Simulation summary

scalar-relativistic PBE0 run on an isolated pair of neutral Se and Pt atoms, lowest electronic state found, classical scattering by the repulsive part of the potential, by centre-of-mass energy (remark: not checked against measurements) finished: momentum-transfer cross section at 100 eV = 4.75 Å², momentum-transfer cross section at 300 eV = 3.17 Å², momentum-transfer cross section at 1000 eV = 1.80 Å², momentum-transfer cross section at 3000 eV = 0.999 Å²
harmonic transition-state theory on rev-vdW-DF2 run on scission of surface-bound Mo(CO)₂ into surface-bound Mo(CO) and CO on Mo(321) (remark: this method missed its lab check on barriers; the saddle has no imaginary mode on a rigid slab) finished: log10 of the forward rate constant in s⁻¹ at 200 °C = 5.7, log10 of the forward rate constant in s⁻¹ at 300 °C = 6.9, log10 of the forward rate constant in s⁻¹ at 400 °C = 7.8, log10 kb (s⁻¹ per site, unit coverages) at 300 °C = 8.8
rev-vdW-DF2 run on atomic H adsorbed on Pt(111), with a quarter layer of O in fcc hollows (2×2), adsorbate loading of 0.94 per nm² (remark: not checked against measurements) finished: E_ads (negative for stable adsorption) = -2.80 eV, Ead referenced to 0.5 H₂ = -0.37 eV
rev-vdW-DF2 run on CN(ads) on tetragonal MoSi₂(112), Si termination, supercell area of 1.24 nm² (remark: not checked against measurements; the surface itself rearranges; at best metastable in rev-vdW-DF2; may be far too high, as forms that rebuild the surface were set aside) finished: average formation energy ΔE_form per adsorbed species at 14.5 adsorbates/nm², with gaseous CH₄, NH₃ and H₂ as references = 2.85 eV
scalar-relativistic Hartree-Fock run on isolated neutral Na–Re diatomic system, lowest electronic state found, relative to the separated-atom limit (remark: not checked against measurements) finished: interaction energy at a separation of 0.6 Å = 657.5 eV, interaction energy at a separation of 0.7 Å = 379.1 eV, interaction energy at a separation of 0.8 Å = 233.9 eV
r2SCAN run on a-InGaZnO₄ obtained at a quenching rate of 270 K ps⁻¹, Zn atom (neighbours O at 1.83, 1.88 and 1.97 Å; nearest metal Zn at 2.80 Å; 2.24 Å from the defect) at interstitial H (charge +1; as a hydroxyl; nearest metals Zn at 2.2 Å, Ga at 2.4 Å, Zn at 2.6 Å, Zn at 2.7 Å and In at 2.7 Å) (remark: such values missed their lab check; a learned potential made the glass) finished: ⁶⁷Zn C_Q = 49.2 MHz, asymmetry parameter of the nuclear quadrupole interaction = 0.62
B3LYP-D4/C-PCM with no outer waters run on [Zn(C₆H₅O)(H₂O)₅]+ in water, octahedral, singlet, ligand bound by 1 phenolic O; ligand, in any protonation state: phenolate finished: O-H bond distance (most positive H) = 0.971 Å, zero point energy EZP = 564.0 kJ/mol, coordination number of zinc = 6
ωB97M-V without VV10//ωB97X-D3(BJ) run on gaseous MoOS2, name: oxodisulfidomolybdenum finished: dipole moment μ = 3.67 D
optB88-vdW//rev-vdW-DF2 run on reaction Al(CH3CH(CH2)CH3)(Cp)* → Al(CH3CH(CH2)CH3)* + (Cp)* on Al-terminated γ-TiAl(110) (remark: the same calculation in rev-vdW-DF2 missed its lab check; no saddle, as the path falls straight to the products) finished: energy barrier of the proposed pathway from the adsorbed reactant = 0.10 eV
LDA run on polar orthorhombic (Pca21) ZrO2 with Ge on 6.25% of the cation sites, stress-free, one quasi-random Zr30Ge2O64 cell, single domain, axis 1 the long one and 3 along the polarization as counted from fluorite (remark: not checked against measurements) finished: piezoelectric constant e33 = -1.94 C/m², piezoelectric constant e31 = -1.70 C/m², piezoelectric constant e32 = -1.99 C/m², piezoelectric constant e15 = -0.26 C/m², piezoelectric constant e24 = 1.04 C/m²
scalar-relativistic CCSD(T) run on isolated neutral Sb–Cs diatomic system, lowest electronic state found, relative to the separated-atom limit (remark: not checked against measurements) finished: interaction energy at a separation of 1.6 Å = 37.15 eV, interaction energy at a separation of 1.8 Å = 18.27 eV, interaction energy at a separation of 2 Å = 8.830 eV, interaction energy at a separation of 2.2 Å = 4.180 eV, interaction energy at a separation of 2.4 Å = 1.922 eV, interaction energy at a separation of 2.6 Å = 0.845 eV
r2SCAN+rVV10 run on a shorted capacitor of polar (Pca21) Hf0.5Zr0.5O2 (001) between Mo(110) electrodes, 8 cation planes thick, ordered alloy, bcc Mo strained to fit the film, abrupt single-domain model, polarization counted from cubic fluorite, with Al in place of all the outermost cations and 1/2 O removed for each outermost cation at its top interface, polarized toward the top interface, planes counted from the interface that the polarization points away from (remark: not checked against measurements) finished: DOS(EF) of cation plane 1 = 0.11 per eV per cation, DOS(EF) of cation plane 2 = 0.0067 per eV per cation, DOS(EF) of cation plane 3 = 0.00038 per eV per cation, DOS(EF) of cation plane 4 = 3.9e-05 per eV per cation, DOS(EF) of cation plane 5 = 0.00013 per eV per cation, DOS(EF) of cation plane 6 = 0.0015 per eV per cation
rev-vdW-DF2 run on CH₃CO adsorbed on Ir(111) with a precoverage of 7.8 CO nm⁻², supercell area of 1.03 nm² (remark: the layer rearranges into a higher form than its reference, and a lower one may exist) finished: shortest C-Ir distance (adsorbate C, surface Ir) = 1.98 Å, shortest O-Ir distance (adsorbate O, surface Ir) = 2.16 Å, max. C-H bond length (adsorbate) = 1.10 Å, d(C–C) in the adsorbate = 1.50 Å, d(C–O) in the adsorbate = 1.27 Å
ωB97M-V/C-PCM//B3LYP-D4 run on H₃PO₄-promoted Si–O hydrolysis in water of Si(CH₃)₂(OH)-OSi(OH)₃ (a cluster model of low-k organosilicate glass), 3 additional explicit waters, etchant concentration 1 mol/L, direct mechanism with no adduct formation, alternative to the lowest-energy path located (remark: this method missed its lab check) finished: ΔG‡(25 °C, largest rise from reactants or any earlier minimum) = 110.9 kJ/mol
ωB97M-V//ωB97X-D3(BJ) run on dissociative electron ionisation of an isolated ReI₃ molecule giving neutral ReI₂, I⁺ and 2 outgoing electrons (remark: not checked against measurements; includes a large, rough spin-orbit shift) finished: thermodynamic energy threshold E_thr at 0 K = 12.33 eV
LAK on r2SCAN geometries run on a-InGaZnO (In:Ga:Zn = 1:3:6), H atom (of a hydroxyl; nearest O at 0.965 and 2.64 Å; its O has Ga at 1.89 Å (which has 4 O), Zn at 2.06 Å (4 O)) at interstitial H (charge +1; as a hydroxyl; nearest metals Ga at 2.4 Å, Zn at 2.6 Å, Zn at 2.7 Å, Zn at 2.8 Å and Ga at 3.2 Å) (remark: such values missed their lab check, which had only other elements; a learned potential made the glass) finished: ²H quadrupole coupling constant C_Q = 0.306 MHz, asymmetry parameter of the nuclear quadrupole interaction = 0.07
HSE06 run on β-Si₃N₄, vacant nitrogen site next to hydrogen in an interstitial position, charge +1, spin 1/2, on the N site with 3 Si at a mean 1.73 Å, about Cs symmetry, nucleus: N with 3 Si at 1.70 to 1.73 Å, 4.67 Å from the atom with the most spin (remark: this charge is never the stable one) finished: isotropic ¹⁴N hfcc = 11.5 MHz, dipolar hyperfine coupling T of ¹⁴N (A∥ = A_iso + 2T) = 1.83 MHz, quadrupolar coupling constant CQ for nitrogen-14 = -2.09 MHz, nuclear quadrupole coupling asymmetry η = 0.19, ∫(ρ↑ − ρ↓) dV over the atom's Voronoi cell = 0.034 electrons, s contribution to the site's PAW-sphere spin magnetisation = 0.004 electrons
r2SCAN + Boltzmann transport with a constant mean free path run on La₄B₂CI₅ (space group C2/m), structure optimized with r2SCAN, axes chosen so that a > c > b (remark: this method missed its lab check; without dispersion, so weakly bound layers or chains may lie too far apart; a component's sign depends on the scattering that is assumed; so anisotropic that a polycrystal's value can lie far from the mean; numerically unsure, as it hardly conducts in one direction) finished: directional mean of the ordinary Hall coefficient for ωcτ ≪ 1 at 295 K (RH < 0 for electrons) = -184 ×10⁻¹⁰ m³/C
BEEF-vdW on rescaled rev-vdW-DF2 geometries run on oxygen incorporated at one Al lattice site 2.9 Å beneath the NiAl(100) surface (Al-terminated), relaxed O position: off-site (remark: the same calculation in rev-vdW-DF2 missed its lab check on pure metals; the clean slab may be magnetic; run without spin, though it may be magnetic; metastable, as a structure with a displaced host atom lies lower) finished: formation energy of substitutional O on the Al site relative to H₂O(g) − H₂(g) and Al(s) = 2.48 eV
HSE06 run on hexagonal GeO₂, oxygen divacancy, most stable geometry for each charge state (remark: not checked against measurements) finished: hydrostatic strain-induced shift in formation energy for charge state q = 0 at ΔV/V = -1.5% = -65 meV, hydrostatic strain-induced shift in formation energy for charge state q = 0 at ΔV/V = +1.5% = 65 meV, formation enthalpy change of the defect in charge state 0 with -2% equibiaxial strain in the (001) plane = -95 meV, formation enthalpy change of the defect in charge state 0 with +2% equibiaxial strain in the (001) plane = 93 meV, strain-induced shift in formation energy for the lowest-energy defect orientation, uniaxial stress along [100], -1% strain, q = 0 = -27 meV, strain-induced shift in formation energy for the lowest-energy defect orientation, uniaxial stress along [100], +1% strain, q = 0 = 1 meV
LDA run on wurtzite MgO with 8 Be for Mg in 16 formula units, lowest-energy config. found, stress σ = 0 (remark: not checked against measurements; the rock-salt cell is probably only metastable; the rock-salt cell is far from its ideal form; the wurtzite cell's phonons weren't tested) finished: energy relative to the rock-salt phase = -259.9 meV per formula unit
r2SCAN + a Boltzmann size-effect model run on AuAl (space group P2₁/m), (011) single crystal, in-plane transport perpendicular to [100], fully diffuse surface scattering (p = 0) (remark: not checked against measurements; its bulk resistivity comes from a calculation that missed its lab check) finished: resistivity at 295 K for a film thickness of 5 nm = 21.3 uOhm cm, resistivity at 295 K for a film thickness of 10 nm = 15.7 uOhm cm, resistivity at 295 K for a film thickness of 20 nm = 12.6 uOhm cm
harmonic transition-state theory on RPBE//rev-vdW-DF2 run on the reaction Al(CH3)3* + RuCl2(CO)3* → Al(CH3)3Cl* + RuCl(CO)3* on Al-terminated RuAl(100) (remark: no saddle, as the path falls straight to the products) finished: log10(kf/s⁻¹) at 200 °C, per site at unit coverages = 9.6, log10(kf/s⁻¹) at 300 °C, per site at unit coverages = 10.0, log10(kf/s⁻¹) at 400 °C, per site at unit coverages = 10.4
ωB97M-V//ωB97X-D3(BJ) run on gas-phase dissociation SnMe3(dmae)⁺ → SnMe2(dmae)⁺ + CH3, dmae: 2-dimethylaminoethoxo (remark: not checked against measurements) finished: energy of dissociation at 0 K = 0.57 eV
transition-state theory on optB88-vdW//r2SCAN+rVV10 run on bare W(110), reaction Ti(NMe2)4 → Ti(NMe2)3* + NMe2* (Ti(NMe2)4 = tetrakis(dimethylamido)titanium), 1.13 nm² cell, gas at 10 Pa (remark: r2SCAN+rVV10 missed its lab check on sticking probabilities; the product can fall back, so it assumes a further step that takes 1 s; with estimated vibrations) finished: log10 of the site-normalised net rate (s⁻¹) at 150 °C, parallel reactions not considered = -2.9, log10 of the site-normalised net rate (s⁻¹) at 250 °C, parallel reactions not considered = -2.3, log10 of the site-normalised net rate (s⁻¹) at 350 °C, parallel reactions not considered = -2.0, log10 of the site-normalised net rate (s⁻¹) at 450 °C, parallel reactions not considered = -1.7
PBEsol at r2SCAN's lattice run on InP, nitrogen replacing phosphorus next to a vacant phosphorus site, charge +3, Cs symmetry, local vibrational mode: the 2nd highest of 3 finished: ω_harm (64-site cell, 1 k-point) = 428 cm-1
TASK on r2SCAN geometries run on Al-substituted Si₃Ge (P-4m2, 3.12% of Ge atoms replaced, dopant density 3.8×10²⁰ cm⁻³), atomically ordered alloy, neutral dopants on a regular lattice, r2SCAN cell of the dopant-free crystal, SOC off (remark: not checked against measurements) finished: rigid-band Fermi energy measured downward from the valence band edge of the dopant-free host at matched hole density = 0.209 eV, electronic density of states at EF from the undoped band structure, held rigid with the same number of valence band holes = 3e+21 per eV per cm³
r2SCAN+rVV10 run on TaF₅ on Si(111) whose top Si atoms each carry one H, intact molecule, surface coverage 0.87 nm^-2 finished: adsorbate charge state from Bader charge analysis (net charge, electron gain negative) = -0.12 e, adsorption-induced vacuum level shift = 0.38 eV
r2SCAN + Landauer transport run on Σ5 (210)[001] symmetric tilt grain boundary in C11b WSi2 (remark: this method missed its lab check on pure metals' clean boundaries; sensitive to the cell, as the crystal has few channels) finished: RA = 8.17 fΩ m², mean electron reflection probability = 51.9 %, Landauer conductance per unit cross-sectional area = 0.06348 ×10¹⁵ S/m²
r2SCAN-D4//ωB97X-D3(BJ) run on e + CH₂FO → F + HCHO+ + 2e (dissociative ionization, gas phase), parent molecule: fluoromethoxy radical (remark: not checked against measurements) finished: thermodynamic energy threshold E_thr at 0 K = 12.74 eV
PBEsol on rescaled r2SCAN geometries run on TiN (space group Fm-3m), B trapped at a vacancy of N, B next to 6 Ti, including the vacancy's formation, B taken from B2H6 with release of H2, removed N referred to the pure element (remark: not checked against measurements) finished: energy of solution ΔE_sol (ZPE not included) = 2.84 eV, ZPE-corrected solution energy (ZPE from r2SCAN) = 2.54 eV
r2SCAN run on monoclinic ZrO2 (space group P21/c), Ru on Zr's site, net spin 3 μB at charge +1 and 2 μB at charge 0 (remark: from an extrapolated curve; such barriers missed their lab check, and real ones can be far lower) finished: classical barrier for electron capture at charge state +1 (configuration-coordinate diagram) = 1.26 eV